{"compound": "clean Si(001)-2×1", "system": "band of the Si-O stretch of OH bonded to Si (mixed with the bend of OH bonded to Si; the lower in wavenumber of 2 such; one mode per cell) at the reacting site after the step H2O(g) → OH* + H* (at the two atoms of one dimer (bare Si and bare Si)), 2.4 nm² cell", "method": "rev-vdW-DF2", "remark": "the product may have lower forms", "harmonic wavenumber [cm-1]": 773}